Computed values

Within RPBE//rev-vdW-DF2, the reaction Hf(N(CH3)2)3(Cp)* → Hf(N(CH3)2)2(Cp)* + N(CH3)2* on Hf/N-terminated HfN(100) (remark: this method puts whole depositions too far uphill) is found to have a reaction energy with each species adsorbed separately of -1.52 eV. Within RPBE//rev-vdW-DF2, the reaction Cu(cyclo[CCHCHCHCH])* → Cu* + cyclo[CCHCHCHCH]* on Al/Cu-terminated η2-CuAl(001) (axes b < c < a) (remark: this method puts whole depositions too far uphill) is found to have a reaction energy with each species adsorbed separately of 0.05 eV. the bond-breaking step CH3CH2OH* → CH3CHOH* + hydrogen adatom on iridium (111) with a preadsorbed CO density of 7.8 nm⁻² (1.03 nm² cell) was studied in r2SCAN+rVV10//rev-vdW-DF2 (remark: not checked against measurements; the layer rearranges into a higher form than its reference, and a lower one may exist), where its reaction energy with each species adsorbed separately equals 0.02 eV. Within rev-vdW-DF2//r2SCAN+rVV10, the etch step (*Ge)GeCl3 + Cl(g) → *Ge• + GeCl4(g) (Cl• breaking the last Ge-Ge back bond; once the site has reacted with 2 HCl) on Ge(111) with one H bonded to every outermost Ge atom (1.25 nm² cell) (remark: not checked against measurements; its electronic state is in doubt; without the halogen atom's spin-orbit coupling) is found to have a reaction energy at infinite separation of both reactants and products of -2.08 eV and a ΔE_rxn (separated reactants → adsorbed products, before desorption) of -2.43 eV. Within r2SCAN+rVV10, the etch step *OH + *OH → *O + H2O(g) (H2O forming from OH and a neighbouring OH; once the site has reacted with 2 HBr) on bare α-Al2O3(1-102) slab (1.22 nm² cell) (remark: not checked against measurements; the initial surface may have a lower form) is found to have a reaction energy E_rxn with the separated products as the final state of 3.02 eV and a ΔE_rxn to the adsorbed (pre-desorption) products of 1.43 eV. Within optB88-vdW//rev-vdW-DF2, the surface step SiI3N(C(CH3)(NCH3))(CH3)* → Me-amd* + SiI3* on the Ni/Si-terminated NiSi(010) surface (axes b < a < c) (Me-amd: N,N'-dimethylacetamidinate) (remark: not checked against measurements; a lower, chelated state may have been missed; an adsorbate has partly split) is found to have a reaction energy with each species adsorbed separately of -1.68 eV. Within rev-vdW-DF2, the reaction RuF5* + AlH2* → RuF4* + AlH2F* on the Al/Ru-terminated RuAl(110) surface (remark: this method puts whole depositions too far uphill) is found to have a reaction energy with each species adsorbed separately of -2.55 eV. The reaction InCl3(g) → InCl2* + Cl* (dissociative adsorption) at neighbouring atoms of two dimers in one row (bare Si and bare Si) on H/Si(001)-(2×1), H-covered everywhere but the reaction site (2.36 nm² cell) was studied in rev-vdW-DF2//r2SCAN+rVV10 (remark: not checked against measurements), where its ΔE_rxn from the separated reactants to the product equals -3.22 eV. Within optB88-vdW//rev-vdW-DF2, the elementary step *N2H4 → 2 *NH2 on Mo(110) in the presence of 2.9 preadsorbed (CH3)3CN species per nm² (1.75 nm² cell) (remark: not checked against measurements) is found to have a reaction energy with each species adsorbed separately of -2.93 eV. the decomposition of adsorbed CH3CH2CH2C to adsorbed CH3CH2CHC and adsorbed H on silicon-terminated HfSi(210) (indexed with b < c < a) was studied in r2SCAN+rVV10//rev-vdW-DF2 (remark: not checked against measurements), where its reaction energy with each species adsorbed separately equals 0.19 eV. Within r2SCAN on r2SCAN+rVV10 geometries, the reaction Si-Si + H2 → Si-H + H-Si of one molecule with one Si-Si bond in amorphous Si40O70 cell representing SiOₓ at x = 1.75 (lowest found in a search over such bonds) (remark: the same calculation in r2SCAN+rVV10 missed its lab check on reaction energies; the glass is a bond-switching model) is found to have a net reaction energy E_rxn (reference: molecule in vacuum and empty glass matrix, negative values favorable) of -0.08 eV. The ligand transfer Cl* + Al(CH3)3 → CH3* + AlCl(CH3)2, which hands CH3 to a top Ga atom (originally bonded to 3 N and 2 Cl) on GaN(0001), with three Cl for every four top Ga atoms (1.05 nm² cell) was studied in rev-vdW-DF2//r2SCAN+rVV10 (remark: not checked against measurements; other bonds change too; the polar slab has an unscreened field), where its reaction energy at infinite separation of both reactants and products equals -0.59 eV and its desorption energy (E_des) of the gas-phase product equals 0.20 eV. Within RPBE//rev-vdW-DF2, the surface reaction CH2CCH2O_ads → CH2CCH2_ads + O_ads on single-crystal Co(0001) (remark: not checked against measurements; the program warned about an electronic state) is found to have a reaction energy with each species adsorbed separately of -0.55 eV. The reaction Al-O + HBr → Al-Br + H-O of one molecule with one Al-O bond in amorphous-phase Al3O3N (at one 1.79 Å bond picked as typical, with the attacked Al bonded to 2 O and 2 N, and the leaving O to 3 Al at angles of 119° and 139° to the bond) was studied in rev-vdW-DF2 on r2SCAN+rVV10 geometries (remark: the same calculation in r2SCAN+rVV10 missed its lab check on reaction energies; a learned potential made the glass; other bonds change too; the search is unsure in glasses with a metal; the molecule falls apart with no barrier; includes a lasting rearrangement of the glass), where its net reaction energy E_rxn (reference: molecule in vacuum and empty glass matrix, negative values favorable) equals 3.89 eV. the surface step TiF2* + H* → TiF* + HF* on the Si/Ti-terminated (131) surface of C54 TiSi2, indexed with a < b < c was studied in rev-vdW-DF2 (remark: this method puts whole depositions too far uphill), where its reaction energy with each species adsorbed separately equals 2.39 eV. the reaction Al(C2H5)2(EtCp)* → Al(C2H5)(EtCp)* + C2H5* on Al-terminated Ni2Al3(10-11) was studied in RPBE//rev-vdW-DF2 (remark: this method puts whole depositions too far uphill; an adsorbate's ring lies on the surface, and has nearly left its metal), where its reaction energy with each species adsorbed separately equals -0.61 eV. The ligand transfer F* + TiCl4 → Cl* + TiFCl3, which hands Cl to a top Zr atom (originally bonded to 5 F and 3 O; already with 2 Cl in place of as many F) on fluorinated monoclinic ZrO2(-111), with 18.0 F per nm² (1.33 nm² cell) was studied in RPBE//r2SCAN+rVV10 (remark: not checked against measurements; other bonds change too; the ligand ends on another atom; the starting surface has a lower form; the surface is metastable, as it has a lower form), where its reaction energy at infinite separation of both reactants and products equals 0.48 eV. Within r2SCAN+rVV10//rev-vdW-DF2, the reaction HCO* → CH* + O* on Al-terminated D023-ZrAl3(110) (remark: not checked against measurements) is found to have a reaction energy with each species adsorbed separately of -2.22 eV. Within rev-vdW-DF2, the reaction Ni(PF3)4* → Ni(PF3)3* + PF3* on Al-terminated NiAl(100) (remark: this method puts whole depositions too far uphill) is found to have a reaction energy with each species adsorbed separately of -3.14 eV. Within rev-vdW-DF2, the elementary step CH2CCH2* + O* → CH2CCH* + OH* on Pt(111) (remark: not checked against measurements) is found to have a reaction energy with each species adsorbed separately of 0.04 eV. Within rev-vdW-DF2, the reaction H2* + F* → HF* + H* on Ru(0001) precovered with 11.8 F per nm² (1.02 nm² cell) (remark: not checked against measurements; an adsorbed state may be short-lived) is found to have a reaction energy with each species adsorbed separately of -1.21 eV. the bond-breaking step that turns adsorbed CH3CH2CH3 into adsorbed CH3CH2CH2 plus hydrogen adatom on Co/Si-terminated CoSi2(110) was studied in RPBE//rev-vdW-DF2 (remark: not checked against measurements), where its reaction energy with each species adsorbed separately equals 0.39 eV. The reaction O-H* + AlMe2(OiPr) → O-AlMe(OiPr)* + CH4 (first ligand exchange) on m-HfO2(-111) carrying 2.3 terminal OH/nm², 2.3 bridging OH/nm² and 2.3 H2O/nm² (1.31 nm² cell) was studied in r2SCAN+rVV10 (remark: not checked against measurements), where its E_rxn (separated products vs. separated reactants) equals -4.01 eV, its energy of reaction from isolated reactants to isolated products, at the best site identified equals -4.07 eV, its ΔE_rxn from the separated reactants to the adsorbed products, prior to desorption equals -4.27 eV and its E_des of the gaseous product equals 0.25 eV. Within HSE06-D3(BJ)//r2SCAN+rVV10 with a ωB97M-V cluster correction, the etch step (*O)2SiF2 + H(g) → (*O)SiHF2 + *O• (H• breaking the Si-O back bond, from the Si side; once the site has reacted with 1 HF) on OH-functionalized amorphous SiO2 at 4.1 OH/nm² (at a site with one Si that starts bonded to F at 1.57, F at 1.58, O at 1.60 and O at 1.61 Å, whose 1.61 Å bond breaks, 1.45 nm² cell) (remark: not checked against measurements; its electronic state is in doubt; one patch of a glass that a learned potential made; one site of one small amorphous model; other bonds change too; the surface is metastable, as it has a lower form) is found to have a reaction energy ΔE_r (product relative to isolated reactants) of 1.88 eV.